DFT results

crystal; space group; functional; remark; formation energy referenced to the P1̄ phases of AgSb₂F₁₂ and AgAs₂F₁₂ [meV per atom]
AgSbAsF₁₂; No. 1; PET-MAD-S 1.6 (machine-learned potential); doubtful: it includes the strain energy of another functional's geometry; 1.803